CCO adsorbed on Ir(211) by rev-vdW-DF2 -> smallest bond length between C of the adsorbate and Ir of the surface 2.03 Å, C–C bond length in the adsorbate 1.49 Å, C–O bond distance in the adsorbate 1.21 Å